r2SCAN+U run on Ag8Ru8O27 in P-4m2 finished: shear modulus μ = 81 GPa, Young modulus = 206 GPa
r2SCAN meta-GGA run on Y2Cu8InSn in P-4m2 finished: ρ_calc = 8.20 g/cm³, decomposition energy (negative if stable) = 66 meV per atom, E_coh per atom = 4.01 eV atom⁻¹, DOS at the Fermi level = 0.39 per eV per atom
PBEsol, at the ground state's structure run on Sr2LaAlO5 in Ima2 finished: estimated depth of the Ce³⁺ 5d level below the conduction band edge = 0.60 eV
r2SCAN meta-GGA run on Sc3MgN in Pm-3m finished: elongation of the Wulff polyhedron = 1, equilibrium crystal shape (ECS) flatness = 1, ⟨γ⟩_Wulff = 1.38 J m-2, energy of formation for a particle 5 nanometres in size = -0.690 eV atom⁻¹, particle sphericity from the Wulff construction = 0.90
r2SCAN+rVV10 run on Sb4TeSe5 in Pmn2_1 finished: B0 = 27 GPa
r2SCAN meta-GGA run on YCoNi3B in P6/mmm (remark: the magnetic order is undecided) finished: largest atomic magnetic moment = 1.85 μB, saturation magnetization = 0.00 T, modulus of the electron spin polarization P(EF) = 0.00 %, FM stabilisation energy against the most favourable competing order = -3 meV per magnetic atom
HSEsol run on K40Cu7GaO16Se8 in Imm2 finished: calculated band gap = 1.98 eV
r2SCAN meta-GGA run on Mg5Ag in P-6m2 finished: B0 = 45 GPa